When a normal Hf–O bond near the HfO$_2$/GaAs interface on the (110) face (1.8 Å into the amorphous HfO2 from interface 1, the upper (110) face of GaAs against HfO2, total charge 0, reaction: Hf-O + H2 → Hf-H + H-O) is calculated with hybrid DFT (HSE06) (remark: one path at one site in one model; the products have a lower arrangement; not checked against measurements), the final-state energy relative to the isolated neutral site and gas-phase H$_2$ is 1.30 eV.